Calculated properties

Compound, Method, "R(Mo-H_LG) in the reactant, LG = leaving group [angstrom]", Overall Wiberg-Mayer bond order between the leaving ligand and the rest of the complex, Relaxed force constant of the breaking bond [N/m], sum of Bader atomic charges over the leaving ligand in the reactant [e], Electronic dissociation energy with fragments kept at their geometries in the reactant [kJ mol⁻¹]
gas-phase reaction MoH5 → MoH4 + H, PBE0-D3(BJ), 1.702, 0.95, 209, -0.38, 261
gas-phase reaction MoO2H2 → MoO2H + H, PBE0-D3(BJ), 1.718, 0.77, 214, -0.36, 303